AlN(0001) with 3/4 ML of F (1 ML = one per top-layer Al atom), surface Al atom (bonded to 3 N, and to C and Zn of the adsorbate; 1.7 Å below the adsorbate-free surface's top heavy atom; one of 2 alike) beside intact adsorbed ZnEt2, 1.00 nm⁻² coverage / r²SCAN ΔSCF on r²SCAN+rVV10 geometries (remark: its lab check passed, but had no case like this; the slab has an unscreened polarization field; the slab's own field lowers the top's lines by roughly 0.55 eV against the substrate's; its calibration, in a metal, may not carry over; at best metastable, as a reacted form is lower; a bond of the surface opens) / Al 2p3/2 BE (vs. E_vac of the adsorbate-free surface, one-point calibration to experiment): 80.18 eV
hydroxylated α-Al2O3(0001) (15.3 bridging OH/nm²), surface Al atom (bonded to 5 O; 1.4 Å below the adsorbate-free surface's top heavy atom; one of 2 alike) beside reacted TaBr5 (turned into Br5HOTa (with OH from the slab, with no bond to the surface)), 0.73 nm⁻² coverage / HSE06 ΔSCF on r²SCAN+rVV10 geometries (remark: its lab check passed, but had no case like this; its calibration, in a metal, may not carry over; other products may be lower) / Al 2p3/2 BE (vs. E_vac of the adsorbate-free surface, one-point calibration to experiment): 77.87 eV